Computed values

## tetragonal Sr2Sb2Te (I4/mmm, #139)
GGA-PBEsol results
formation energy: -1.04 eV/atom

## monoclinic ordered In0.375Al0.625N (Cm, #8), point defect V_In⁰ (site 3 of 3), supercell size: 48 atoms
r²SCAN results
mean outward shift of the defect site's first shell of neighbours: 0.016 Å
largest shift of a host atom: 0.122 Å

## NbRu5Al4 (P4/mmm)
PET-OMAD-S (machine-learned potential) results
lowest optical phonon at the zone centre (negative if imaginary): 75.41 cm⁻¹

## zeta′-Au5Sn, point defect Y_Sn, site fraction 1/4
HISS results
density of states within about 0.4 eV of the Fermi level: 0.242 states/eV per atom

## orthorhombic Mn2CoAl2B2 (100) surface (Cmmm, #65), d_slab = 5.7 Å
HSE06 results
net magnetic moment: 0.97 μB/atom

## tetragonal CoNi2Al2 (I4/mmm, #139)
r²SCAN results
formation energy: -0.47 eV/atom

## tetragonal SrVAlS4 (P4/nbm, #125)
PET-OMat-S (machine-learned potential) results
volume: 24.5 Å³/atom

## RuCo2Ni3Al6 (Pmm2)
GGA-PBEsol results
net magnetic moment: 0.05 μB/atom

## fergusonite gadolinium orthoniobate, point defect Ru_Nb, site fraction 1/4
r²SCAN results
largest spin moment on one atom: 6.935 μB

## NaAsS2 (C2/c)
HSE03 results
mean electron effective mass: 0.42 m_e

## Ni5Si2 (Cccm), neutral Ni vacancy (12-fold site), 28-atom cell
r²SCAN results
density of states within about 0.4 eV of the Fermi level: 0.547 states/eV per atom

## orthorhombic Ca3Au6Si2Ge4 (Fmm2, #42)
LDA results
remark: doubtful: it includes the strain energy of another functional's geometry
energy of mixing from CaAu2Ge2 and CaAu2Si2 in the I4/mmm structure: -2.600 meV/atom

## trigonal SnGeSe3 (P-31m, #162), point defect Al_Sn, site fraction 1/6
r²SCAN+rVV10 results
substitution energy: -1.27 eV

## rhombohedral Zr2FeAl3 (R-3m, #166), point defect Al_Zr⁰, supercell size: 24 atoms
PBEsol+DMFT results
largest lasting moment of a d shell in the paramagnet: 1.444 μB
largest instantaneous moment of a d shell: 2.162 μB

## Cu9GaAl2 (P4/mmm), Pb substituting for Al, 1 in 8
PET-OMat-S (machine-learned potential) results
substitution energy: 2.17 eV

## trigonal MgLaNi2Si2 (11-20) surface (P-3m1, #164), d_slab = 8.2 Å
HSE06 results
calculated band gap: 0.00 eV

## orthorhombic Ti2Rh (001) surface (Cmcm, #63), d_slab = 10.9 Å
GGA-PBEsol results
surface energy: 2.15 J/m2

## orthorhombic chromium tetraboride (Immm, #71), point defect P_B, site fraction 1/24
r²SCAN results
density of states within about 0.4 eV of the Fermi level: 0.143 states/eV per atom

## hexagonal YHfZn6 (P-6m2, #187)
LDA results
calculated band gap: 0.00 eV

## hexagonal Ni6InSn (P-6m2, #187), point defect C_i⁰, relative to the pure elements, supercell of 24 atoms
r²SCAN results
formation energy: -0.08 eV

## monoclinic Co4PtNi8 (100) surface (C2/m, #12), d_slab = 7.8 Å
HSE06 results
work function: 4.10 eV

## PuTe2 (P4/nmm), neutral Te vacancy (5-fold site), 24-atom cell, Te-rich
GGA-PBEsol results
formation energy: 2.67 eV

## monoclinic ordered Hf0.4Zr0.6C (100) surface (C2/m, #12), d_slab = 14.2 Å
HISS results
calculated band gap: 0.00 eV

## cubic ordered PuAs0.25P0.75 (Pm-3m, #221)
r²SCAN results
calculated band gap: 0.00 eV

## Mn5Si3-type Y5Si3, point defect Ga_Si, site fraction 1/12
GGA-PBEsol results
density of states within about 0.4 eV of the Fermi level: 0.701 states/eV per atom

## tetragonal WRhPtNi (I-4m2, #119), point defect V_Ni⁰, supercell size: 32 atoms
r²SCAN results
mean outward shift of the defect site's first shell of neighbours: -0.018 Å
largest shift of a host atom: 0.034 Å

## corundum-type indium sulphide, point defect Ti_In, site fraction 1/16
r²SCAN results
remark: doubtful: the run may have ended in a false, metastable or unconverged electronic or spin state
substitution energy: -1.53 eV

## Nb2CSe2, sheet
HSE06 results
remark: doubtful
work function: 5.18 eV

## triclinic BaAg2SnSe3Te (P1, #1), point defect In_Sn, site fraction 1/4
r²SCAN results
calculated widest gap near the Fermi level: 0.489 eV
calculated gap between filled and empty levels: 0.000 eV

## tetragonal RhCo2Ni3Al6 (P4mm, #99), point defect Ga_Al (site 4 of 6), site fraction 1/24
GGA-PBEsol results
lattice constant a: 2.866 Å
lattice constant c: 17.29 Å
mean distance from the doped site to its 8 nearest neighbours: 2.483 Å
change in volume per atom: 0.036 %

## monoclinic gadolinium digermanate (C2/m, #12)
SCAN+rVV10 results
remark: doubtful: it includes the strain energy of another functional's geometry
formation energy: -2.83 eV/atom

## tetragonal Nb3Ir4Zn (P4/mmm, #123)
PET-OMat-S (machine-learned potential) results
shear modulus (Hill average): 84.23 GPa
Young's modulus (Hill average): 224.7 GPa
elastic constant C11: 341.0 GPa
elastic constant C12: 137.9 GPa
elastic constant C13: 186.9 GPa
elastic constant C33: 329.0 GPa